Calculated properties

amorphous SiO2 with 4.1×10¹⁴ OH/cm², reaction O-H* + MoO2Cl2 → O-MoO2Cl* + HCl at a full inhibitor layer of 1,2,4-triazole (bound by triazole + OH* → C2H2N3* + H2O; 3.4 per nm²), less one molecule per cell,, surface cell area 1.45 nm², p = 10 Pa; transition-state theory on r2SCAN+rVV10 (remark: not checked against measurements; one patch of a glass that a learned potential made; the slab has a lower form; with estimated vibrations); log10 of the net rate per site in s⁻¹, ignoring competing reactions (250 °C): 1.3; log10 of the net rate per site in s⁻¹, ignoring competing reactions (400 °C): 1.0; log10 of the net rate per site in s⁻¹, ignoring competing reactions (550 °C): 0.8
amorphous Si3N4 film surface with NH2 and NH site densities of 4.3 and 4.3 nm⁻², respectively, reaction C4H7O2* + H2 → nPrCOOH + H* at a full inhibitor layer of butanoic acid (bound by nPrCOOH + NH2* → C4H7O2* + NH3; 4.3 per nm²), surface cell area 1.16 nm², p = 10 Pa; transition-state theory on HSE06-D3(BJ)//r2SCAN+rVV10 (remark: r2SCAN+rVV10 missed its lab check on layers' densities and losses; its edge-sharing tetrahedra may be unusually reactive; one patch of a glass that a learned potential made; the loss may only thin the layer; the slab has a lower form); log10 of the net rate per site in s⁻¹, ignoring competing reactions (150 °C): -19.1; log10 of the net rate per site in s⁻¹, ignoring competing reactions (250 °C): -15.0; log10 of the net rate per site in s⁻¹, ignoring competing reactions (350 °C): -12.3; log10 of the net rate per site in s⁻¹, ignoring competing reactions (450 °C): -10.3
amorphous Al2O3 with 7.2 OH per nm², reaction [C4H9O3P]H* + Hf(NMe2)4 → [C4H9O3P]Hf(NMe2)3* + HNMe2 (Hf(NMe2)4 = tetrakis(dimethylamido)hafnium) at a full inhibitor layer of butylphosphonic acid (bound by BuPO3H2 + OH* → PC4H10O3* + H2O; 5.4 per nm²), 1.11 nm² cell, gas at 10 Pa; transition-state theory on optB88-vdW//r2SCAN+rVV10 (remark: not checked against measurements; a chelated product may be lower; a product has no bond to the surface, and might desorb; from a constrained structure, not a true saddle; one patch of a glass that a learned potential made; other bonds change too; the reference layer relaxed to a lower form; the slab has a lower form; the top may be a constrained point on the way into the layer; with estimated vibrations); log10 of the net rate per site in s⁻¹, ignoring competing reactions (150 °C): -7.2; log10 of the net rate per site in s⁻¹, ignoring competing reactions (250 °C): -6.9; log10 of the net rate per site in s⁻¹, ignoring competing reactions (350 °C): -6.6
clean Ru(0001) surface, reaction Ru(tmm)(CO)3 → Ru(tmm)(CO)2* + CO* (Ru(tmm)(CO)3 = tricarbonyl(trimethylenemethane)ruthenium) at a full inhibitor layer of butanethiol (bound by BuSH → C4H9S* + ½ H2; 5.7 per nm²), surface cell area 1.57 nm², p = 10 Pa; transition-state theory on r2SCAN+rVV10 (remark: not checked against measurements; from a constrained structure, not a true saddle; the final products' energy is unknown; the inhibitors move aside, over an unknown barrier; the top may be a constrained point on the way into the layer; with estimated vibrations); log10 of the net rate per site in s⁻¹, ignoring competing reactions (150 °C): -46.6; log10 of the net rate per site in s⁻¹, ignoring competing reactions (250 °C): -38.0; log10 of the net rate per site in s⁻¹, ignoring competing reactions (350 °C): -32.0